First-principles data

## TiNi₅ (Cmmm, No. 65), -0.75% equibiaxial strain in (001)
r²SCAN results
average volume per atom: 11.0 Å³ per atom

## Cd2Sn2STe3 (Pmmm)
r²SCAN results
density: 6.465 g cm⁻³
average nearest-neighbor distance: 2.965 angstrom
a-axis lattice constant: 4.259 angstrom
b-axis lattice constant: 6.177 angstrom
c: 8.563 angstrom
average distance from the Cd site to its 6 nearest neighbors: 3.043 angstrom